According to r²SCAN, MgIrIn₄ (I4/mcm, No. 140) has a nearest neighbours (Mg–Ir) of 2.69 Å and a nearest neighbours (Ir–In) of 2.87 Å.
According to r²SCAN, Y₃Ni₂Cu (P4/mmm, No. 123) has a nearest neighbours (Y–Ni) of 2.92 Å and a nearest neighbours (Y–Cu) of 2.99 Å.
At the r²SCAN level, Cu₂NiSe₄ (P1̄, No. 2) shows a nearest neighbours (Cu–Se) of 2.38 Å and a nearest neighbours (Ni–Se) of 2.44 Å.
According to r2SCAN+rVV10, RbGdHgSe₃ (Cmcm, No. 63) has a nearest neighbours (Hg–Se) of 2.59 Å, a nearest neighbours (Gd–Se) of 2.93 Å and a nearest neighbours (Rb–Se) of 3.43 Å.
At the r2SCAN+rVV10 level, K3LaAc2S6 (C2/m) shows a nearest neighbours (La–S) of 2.92 Å, a nearest neighbours (Ac–S) of 2.98 Å and a nearest neighbours (K–S) of 3.23 Å.
According to r2SCAN+U, Cu3Ga2(SeO3)6 (P21/c) has a nearest neighbours (Se–O) of 1.69 Å, a nearest neighbours (Ga–O) of 1.92 Å and a nearest neighbours (Cu–O) of 1.94 Å.
According to r²SCAN, Ba3Sc2(PO4)4 (P21/c) has a nearest neighbours (P–O) of 1.53 Å, a nearest neighbours (Sc–O) of 2.07 Å and a nearest neighbours (Ba–O) of 2.61 Å.
At the r2SCAN+rVV10 level, Ba₈As₅At (I4̄, No. 82) shows a nearest neighbours (Ba–As) of 3.23 Å and a nearest neighbours (Ba–At) of 3.57 Å.
According to r2SCAN+U, Sm₄Mo₄O₁₁ (Pbam, No. 55) has a nearest neighbours (Mo–O) of 2.05 Å and a nearest neighbours (Sm–O) of 2.29 Å.
At the r²SCAN level, MgIn₃Sn₂ (Cmmm, No. 65) shows a nearest neighbours (In–Sn) of 3.21 Å and a nearest neighbours (Mg–In) of 3.21 Å.
At the r²SCAN level, CsAgPdF6 (P312) shows a nearest neighbours (Pd–F) of 1.92 Å, a nearest neighbours (Ag–F) of 2.43 Å and a nearest neighbours (Cs–F) of 2.98 Å.
At the r2SCAN+rVV10 level, FrK₅I₆ (C2/m, No. 12) shows a nearest neighbours (K–I) of 3.40 Å and a nearest neighbours (Fr–I) of 3.77 Å.
According to r²SCAN, CaFe₄B₄ (P4₂/n, No. 86) has a nearest neighbours (B–B) of 1.73 Å, a nearest neighbours (Fe–B) of 2.00 Å and a nearest neighbours (Ca–B) of 2.71 Å.
At the r2SCAN+rVV10 level, La6GeSb5 (C2/m) shows a nearest neighbours (La–Ge) of 3.16 Å and a nearest neighbours (La–Sb) of 3.24 Å.
At the r2SCAN+rVV10 level, K₃In₄Br₈ (C2/m, No. 12) shows a nearest neighbours (In–Br) of 2.93 Å and a nearest neighbours (K–Br) of 3.23 Å.
At the r²SCAN level, CaCu₈In₃ (R3m, No. 160) shows a nearest neighbours (Cu–Cu) of 2.50 Å, a nearest neighbours (Cu–In) of 2.91 Å and a nearest neighbours (Ca–Cu) of 2.95 Å.